{"formula": "low-density a-InGaZnO4 model with ρ = 4.75 g·cm⁻³", "case": "In atom (bonded to 6 O; 3.96 Å from the defect) at interstitial H (charge -1; as a hydroxyl; nearest metals Zn at 2.4 Å, In at 2.5 Å, Zn at 2.5 Å, Zn at 2.9 Å and Ga at 3.1 Å)", "xc": "r²SCAN", "remark": "such values missed their lab check, which had only other elements; a learned potential made the glass; metals trap two of the electrons, and in HSE06 such forms are almost never as stable as charge +1; the sign means little, as η is near 1", "quadrupole coupling constant C_Q of ¹¹⁵In [MHz]": -198, "asymmetry parameter η of the electric field gradient tensor": 0.95}
{"formula": "beta-gallium sesquioxide", "sg": "C2/m", "case": "interstitial Ag atom, at the chemical-potential limit giving the lowest formation energy, Δμ(Ag) = 0 eV (elemental reference)", "xc": "r2SCAN with HSE06 band edges + a hydrogenic model with r2SCAN's band mass", "remark": "a lower state may be missing; not checked against measurements", "formation energy at the VBM for charge state 0 [eV]": 5.62}
{"formula": "gaseous AgC17H34O2P, the monomer of Ag2(thd)2(PEt3)2", "case": "from the crystal with space group P-1, 2 formula units per primitive cell", "xc": "rev-vdW-DF2", "total dipole moment μ_tot [D]": 5.46}
{"formula": "SiGe (F-43m) with Al on 0.926% of the Ge sites (2.2×10²⁰ cm⁻³)", "case": "ordered alloy, periodic array of neutral dopants, at the undoped r2SCAN lattice, no spin-orbit coupling", "xc": "LAK on r2SCAN geometries", "remark": "not checked against measurements", "v_doped/v_undoped (band velocity at the Fermi surface, supercell folding corrected)": 0.98, "unfolded-band spectral weight at kF [%]": 94, "Al-projected weight of the band at EF [%]": 1.2, "fraction of the band on the replaced host atom prior to doping, at the Fermi surface [%]": 0.5}
{"formula": "NH2/NH-terminated amorphous Si3N4 (4.3 NH2/nm², 4.3 NH/nm²)", "case": "reaction N-H* + Hf(NEtMe)4 → N-Hf(NEtMe)3* + HNEtMe (Hf(NEtMe)4 = tetrakis(ethylmethylamido)hafnium) at a full inhibitor layer of butanal (bound by butanal → C4H8O*; 0.9 per nm²), cell footprint 1.16 nm²", "xc": "rev-vdW-DF2//r2SCAN+rVV10", "remark": "not checked against measurements; its edge-sharing tetrahedra may be unusually reactive; one patch of a glass that a learned potential made; the slab has a lower form", "ETS − E(separated reactants) [eV]": -0.48, "ΔE‡ shift of the TS level by the inhibitor (inhibited − uninhibited, best site on each) [eV]": 0.10, "ΔE, separated reactants → adsorbed products [eV]": -1.05, "energy of the separated products relative to the separated reactants [eV]": -0.69}
{"formula": "α-quartz silicon(IV) oxide", "case": "interstitial Pt atom, charge +1, spin 1/2, about C2 symmetry, nucleus: Pt with 2 O at 2.05 Å, part of the defect and with the most spin", "xc": "HSE", "remark": "transition-metal guests' couplings missed their lab check; much of the isotropic part may be the PAW potential's error; the orbital term is left out, and may be large", "smallest-magnitude principal value of the ¹⁹⁵Pt hyperfine tensor [MHz]": 6937, "middle-magnitude principal ¹⁹⁵Pt HFCC [MHz]": 7276, "¹⁹⁵Pt hyperfine A-tensor eigenvalue of greatest magnitude [MHz]": 8049, "core-polarization part of the isotropic ¹⁹⁵Pt hyperfine coupling [MHz]": -1185}
{"formula": "vacuum-separated HfO2 (001) slab containing 6 cation planes and constructed from the non-centrosymmetric orthorhombic structure (space group Pca2_1)", "case": "polar c direction, ε∥ = +1.5% (biaxial), both faces bare, their signs taken from the polarization as cut", "xc": "PBEsol on r2SCAN+rVV10 geometries", "remark": "not checked against measurements; the film left that phase as it relaxed, and what it became depends on the search", "(E_slab − N·E_bulk)/(2A), with E_bulk at the same strain as the slab [J/m^2]": 1.509, "energy relative to the unstrained bulk monoclinic (P21/c) phase [meV per cation]": 504.4, "difference in vacuum energy level, positively poled face minus negatively poled face [eV]": 0.00}
{"formula": "CF2 adsorption on Si(100)-2×1 with a single Cl on each atom of every dimer", "case": "adsorbed as the whole molecule, 0.85 per square nanometre", "xc": "HSE06-D3//r2SCAN+rVV10", "remark": "not checked against measurements; at best metastable, as a reacted form is lower in r2SCAN+rVV10", "adsorption energy (negative if bound) [eV]": -0.11}
{"formula": "amorphous multicomponent oxide with In, Ga and Zn cations in a mole ratio of 5:1:6", "case": "Zn atom (bonded to 4 O at 1.91 to 2.10 Å) (the higher in coupling of 2 such), pristine, quenched model 3", "xc": "HSE06 on r2SCAN geometries", "remark": "such values missed their lab check; a learned potential made the glass", "⁶⁷Zn C_Q [MHz]": 26.2}
{"formula": "Si(001)-(2×1):H surface, apart from the reacting sites", "case": "reaction SiHCl(g) → SiHCl* (addition to dangling bonds; the Si atom bridges the two sites) at the two atoms of one dimer (bare Ge and bare Ge), cell cross-section 2.36 nm² parallel to the surface", "xc": "HSE06-D3(BJ)//r2SCAN+rVV10", "remark": "not checked against measurements; one of the step's bonds has already formed", "adsorption energy of the reactant before it reacts (negative values mean binding) [eV]": -2.07}
{"formula": "bare W(110)", "case": "reaction [O]* + Hf(NMe2)4 → NMe2* + [O]Hf(NMe2)3 (Hf(NMe2)4 = tetrakis(dimethylamido)hafnium) at a full inhibitor layer of butanoic acid (bound by nPrCOOH → C4H7O* + O* + ½ H2; 4.0 per nm²), 1.48 nm² cell, gas at 10 Pa", "xc": "transition-state theory on rev-vdW-DF2//r2SCAN+rVV10", "remark": "not checked against measurements; an upper limit; from a constrained structure, not a true saddle; the true top may be higher; with estimated vibrations", "base-10 logarithm of the unimolecular rate constant from the adsorbed state in s⁻¹ at 250 °C": -11.4}
{"formula": "amorphous In-Ga-Zn oxide (In:Ga:Zn = 1:1:4)", "case": "In atom (bonded to 5 O; to 6 O without the defect; 2.69 Å from the defect) at interstitial H (charge -1; as a hydroxyl; nearest metals Zn at 2.2 Å, Zn at 2.7 Å, In at 2.7 Å, Zn at 2.7 Å and Zn at 2.8 Å)", "xc": "r²SCAN", "remark": "not checked against measurements; a learned potential made the glass; it may ionize in a larger cell; metals trap two of the electrons, and in HSE06 such forms are almost never as stable as charge +1; without the cell's charged background, about 0.2 eV higher per unit of positive charge; with the core hole its sign may differ", "initial-state contribution to the In 1s binding energy shift from the average over In atoms in the defect-free film [eV]": 0.00, "defect-induced initial-state shift in the In 1s binding energy of the same atom [eV]": -0.27}
{"formula": "5-layer stack of BN in Ab Ba Cb Ba Ab stacking", "case": "stacking sequence read from the bottom up, capital letters denote anions", "xc": "r2SCAN+rVV10", "remark": "not checked against measurements", "average electrostatic potential at the atoms of layer 2 relative to those of layer 1 (layers numbered from the bottom) [mV]": 22.5, "transferred electron density Δn from layer 1 (lower) to layer 2 (upper) [×10¹² cm⁻²]": -0.17, "average electrostatic potential at the atoms of layer 3 relative to those of layer 2 (layers numbered from the bottom) [mV]": -117.9, "transferred electron density Δn from layer 2 (lower) to layer 3 (upper) [×10¹² cm⁻²]": 3.27, "average electrostatic potential at the atoms of layer 4 relative to those of layer 3 (layers numbered from the bottom) [mV]": 117.9, "transferred electron density Δn from layer 3 (lower) to layer 4 (upper) [×10¹² cm⁻²]": -3.27}
{"formula": "iron–bismuth neutral-atom pair in isolation", "case": "b = 0 trajectory on the lowest electronic state found, as a function of relative translational energy", "xc": "scalar-relativistic CCSD(T)", "remark": "not checked against measurements; lacks spin-orbit coupling, which matters here", "classical turning point at 1 eV [Å]": 2.038, "classical turning point at 3 eV [Å]": 1.905, "classical turning point at 10 eV [Å]": 1.687, "classical turning point at 100 eV [Å]": 1.160, "classical turning point at 300 eV [Å]": 0.905}
{"formula": "gas-phase dissociation Rh(acac) → Rh + acac", "case": "acac: acetylacetonato", "xc": "B2GP-PLYP-D3(BJ)//ωB97X-D3(BJ)", "remark": "not checked against measurements; a ground state's spin is unsure; an atom's spin-orbit lowering may be too small", "bond dissociation energy at 0 K [eV]": 3.32}
{"formula": "fluorine–titanium neutral-atom pair in isolation", "case": "for the lowest-energy unrestricted determinant found", "xc": "scalar-relativistic r2SCAN", "⟨S^2⟩ at 0.9 Å separation": 3.75, "⟨S^2⟩ at 1 Å separation": 3.75, "⟨S^2⟩ at 1.1 Å separation": 0.76, "⟨S^2⟩ at 1.2 Å separation": 0.76, "⟨S^2⟩ at 1.3 Å separation": 0.77, "⟨S^2⟩ at 1.4 Å separation": 3.75}
{"formula": "precursor complex for gas-phase conversion of HfCl4 and Si(NH2)3 into HfCl3 and SiCl(NH2)3", "case": "doublet; second reactant: a molecular model of a K centre, which is a threefold Si with an unpaired electron; surface modeled: silicon nitride", "xc": "r2SCAN-D4//ωB97X-D3(BJ)", "remark": "not checked against measurements; strong spin-orbit coupling is left out", "relative enthalpy at 298 K (vs. separated reactants) [kJ mol⁻¹]": -133.9}
{"formula": "the gas-phase dissociative electron attachment e⁻ + TeEtF → TeF + C2H5⁻", "xc": "CCSD(T)//ωB97X-D3(BJ)", "remark": "not checked against measurements", "thermochemical threshold at 0 K [eV]": 2.46}
{"formula": "amorphous In-Ga oxide (In:Ga = 1:1)", "case": "Ga atom (neighbours O at 1.79, 1.84 and 1.85 Å; H at 1.60 Å; nearest metal Ga at 2.98 Å; 1.6 Å from the defect) at an O vacancy holding one H (charge +1; as H on metal; the missing O was bonded to 2 In and 1 Ga; nearest metals Ga at 1.7 Å, In at 2.1 Å, In at 2.8 Å, Ga at 3.1 Å and Ga at 3.2 Å)", "xc": "HSE06 on r2SCAN geometries", "remark": "such values missed their lab check; a learned potential made the glass", "gallium-71 quadrupolar coupling C_Q [MHz]": 7.4, "asymmetry parameter η of the electric field gradient tensor": 0.51}
{"formula": "β-molybdenum digermanide", "sg": "I4/mmm", "case": "geometry optimized at the r²SCAN level", "xc": "r2SCAN+SOC + Boltzmann transport with a constant mean free path", "remark": "the same calculation in r2SCAN missed its lab check; the mean Hall coefficient's sign depends on the scattering that is assumed", "ordinary RH at 295 K (H ∥ a, low-field limit, negative if electron-like) [×10⁻¹⁰ m³/C]": -24.0, "low-field ordinary Hall coeff. (295 K, B ∥ c, n-type negative) [×10⁻¹⁰ m³/C]": 41.5, "ordinary RH at 295 K (low-field limit, directional average, negative if electron-like) [×10⁻¹⁰ m³/C]": -2.20}
{"formula": "Ti2AlN", "sg": "P63/mmc", "case": "slip by 1/3[11-20] on (0001), between atomic planes 2.24 Å apart", "xc": "RPBE on r2SCAN geometries", "remark": "not checked against measurements", "unstable stacking energy, atoms relaxed laterally as well as along the fault normal [mJ/m²]": 844}
{"formula": "CFCOH on Ru(0001)", "xc": "detailed balance with unit sticking on optB88-vdW//rev-vdW-DF2", "remark": "the same calculation in rev-vdW-DF2 missed its lab check on binding energies", "log10(k_des/s⁻¹) at 200 °C": -27.4, "log10(k_des/s⁻¹) at 300 °C": -19.4, "log10(k_des/s⁻¹) at 400 °C": -13.9}
{"formula": "SiCl2F2 adsorption on Ni-terminated δ-Ni2Si(100), axes ordered b < a < c", "xc": "r2SCAN+rVV10//rev-vdW-DF2", "remark": "the same calculation in rev-vdW-DF2 missed its lab check on binding energies", "adsorption free energy in the harmonic approximation at 200 °C and 10 Pa [eV]": 0.30, "adsorption free energy in the harmonic approximation at 300 °C and 10 Pa [eV]": 0.55, "adsorption free energy in the harmonic approximation at 400 °C and 10 Pa [eV]": 0.80}
{"formula": "gas-phase bond fission of V(SiH3)Cl3 yielding V(SiH3)Cl2 + Cl", "xc": "ωB97M-V//ωB97X-D3(BJ)", "remark": "not checked against measurements", "bond dissociation energy at 0 K [eV]": 3.33}